DFT results

Within DFT-PBEsol, the (010) surface of CoNiGeSi (space group Pmc21) (17.7 Å film) (remark: doubtful: it includes the strain energy of another functional's geometry) is found to have a surface energy of 2.16 J/m^2.

CHfNZr (11-20) (space group #156) (d_slab = 4.8 Å) was studied in DFT-PBE (remark: doubtful: it includes the strain energy of another functional's geometry), where its surface energy equals 2.89 J/m^2.

Within PET-OMat-S (machine-learned potential), Al6NiRu (11-20) (space group #187) (d_slab = 10.4 Å) is found to have a surface energy of 1.22 J/m^2.

Within EAM (force field), the (010) surface of TaWMo3 (space group Cm) (4.5 Å film) is found to have a surface energy of 2.23 J/m^2.

Within DFT-PBE, zinc-blende InSb (110) (d_slab = 11.4 Å) (remark: doubtful: it includes the strain energy of another functional's geometry) is found to have a surface energy of 0.35 J/m^2.

Within DFT (LDA), half-Heusler GePtTi (110) (space group #216) (d_slab = 6.2 Å) is found to have a surface energy of 2.29 J/m^2.

Cu2Sb2Sr (100) (space group #129) (d_slab = 9.0 Å) was studied in MACE-MPA-0 (machine-learned potential), where its surface energy equals 0.52 J/m^2.

Within LAK, fluorite CdF2 (111) (space group #225) (d_slab = 19.0 Å) (remark: doubtful: it includes the strain energy of another functional's geometry) is found to have a surface energy of 0.59 J/m^2.

Within DFT-PBE, Al4CoRh (11-20) (space group #166) (d_slab = 4.1 Å) is found to have a surface energy of 1.45 J/m^2.

ε-Au3In (100) (d_slab = 4.7 Å) was studied in DFT-PBE (remark: doubtful: it includes the strain energy of another functional's geometry), where its surface energy equals 0.37 J/m^2.

Ru2Y5 (001) (space group #15) (d_slab = 3.6 Å) was studied in DFT-PBEsol, where its surface energy equals 1.26 J/m^2.

Within DFT-r2SCAN, As2Ga2In3P3 (010) (space group #44) (d_slab = 4.0 Å) (remark: doubtful: it includes the strain energy of another functional's geometry) is found to have a surface energy of 0.56 J/m^2.

The (010) surface of TiNb2N3 (space group Cmcm) (7.6 Å film) was studied in DFT-PBEsol, where its surface energy equals 2.41 J/m^2.

Li3N-type NNa3 (11-20) (d_slab = 4.4 Å) was studied in AM05, where its surface energy equals 0.19 J/m^2.

Within DFT-PBEsol, the (010) surface of In3Al2As4Sb (space group Cm) (8.5 Å film) is found to have a surface energy of 0.59 J/m^2.

Within LAK, HgPbS2 (11-20) (space group #160) (d_slab = 4.1 Å) (remark: doubtful: it includes the strain energy of another functional's geometry) is found to have a surface energy of 0.13 J/m^2.

Te8WZr (110) (space group #89) (d_slab = 9.1 Å) was studied in DFT-PBE (remark: doubtful: it includes the strain energy of another functional's geometry), where its surface energy equals 0.15 J/m^2.

Within DFT-PBEsol, ordered InBr0.5I0.5 (010) (space group #38) (d_slab = 9.3 Å) is found to have a surface energy of 0.15 J/m^2.

Within MACE-MPA-0 (machine-learned potential), B2 AuMg (110) (d_slab = 11.5 Å) is found to have a surface energy of 0.71 J/m^2.

Within DFT-r2SCAN, rock-salt AgCl (110) (d_slab = 3.9 Å) is found to have a surface energy of 0.34 J/m^2.

The (11-20) surface of wurtzite CdTe (space group P63mc) (13.8 Å film) was studied in MACE-MPA-0 (machine-learned potential), where its surface energy equals 0.15 J/m^2.

ordered ZnS0.4Se0.6 (100) (space group #119) (d_slab = 6.0 Å) was studied in PET-OMAD-S (machine-learned potential), where its surface energy equals 0.46 J/m^2.

Within SevenNet-l3i5 (machine-learned potential), D023 Al3Zr (100) (d_slab = 10.0 Å) is found to have a surface energy of 1.48 J/m^2.

hcp Al (10-10) (d_slab = 4.9 Å) was studied in DFT-PBEsol, where its surface energy equals 0.89 J/m^2. When Al (fcc, Fm-3m) is measured, the mean surface energy is 1.169 J/m² (polycrystal, ultrasonic measurement).